Calculated properties

According to hybrid DFT (HSE06), Cd₃Al₂GaSb₃Te₃ [Cm, No. 8] has an electron effective mass of 0.08 m_e.
At the DFT (LDA) level, BiSbSSe₂ [Cm, No. 8] shows an electron effective mass of 0.18 m_e.
At the WC level, Li₂Ga₂SeS₃ [C2, No. 5] shows an electron effective mass of 0.30 m_e.
According to DFT (r2SCAN), LiFeI₄ [I-4, No. 82] has an electron effective mass of 3.92 m_e.
According to WC, Al₂Ga₂As₃Sb [Amm2, No. 38] has an electron effective mass of 0.05 m_e.
At the DFT-PBEsol level, Pb₄SSe₂Te [R3m, No. 160] (remark: doubtful) shows an electron effective mass of 0.11 m_e.
At the TASK level, MgHgS2 [Pmc21] shows an electron effective mass of 0.29 m_e.
At the DFT (r2SCAN) level, MgGeP2O8 [C2/m] shows an electron effective mass of 0.58 m_e.
At the DFT-PBEsol level, Na₂TlPO₄ [Imm2, No. 44] shows an electron effective mass of 0.70 m_e.
At the DFT-PBEsol level, Zn3Pb3Se5Te [P3m1] shows an electron effective mass of 0.65 m_e.
At the DFT-PBEsol level, AgCuSc2Se4 [I-42m] shows an electron effective mass of 1.51 m_e.
At the hybrid DFT (HSE06) level, WSnS₂Te₂ [C2, No. 5] (remark: doubtful) shows an electron effective mass of 0.75 m_e.
According to DFT (r2SCAN), SnGeSi₄ [P3m1, No. 156] has an electron effective mass of 0.28 m_e.
According to DFT (r2SCAN), Sn₂Bi₂STe₄ [R3m, No. 160] (remark: doubtful) has an electron effective mass of 0.22 m_e.
According to DFT-PBEsol, K₂TlTaSe₄ [I-42m, No. 121] has an electron effective mass of 1.02 m_e.
According to DFT-PBEsol, NaZnP [P-6m2, No. 187] has an electron effective mass of 0.40 m_e.